First-principles data

We ran B1WC on K2PbCd2Te4 (C2/m, monoclinic) and found that its calculated bandgap energy is 1.83 eV.
When Nb3Ru5Ni4 (Pmmm, orthorhombic) is calculated with r2SCAN+rVV10, the calculated bandgap energy is 0.00 eV.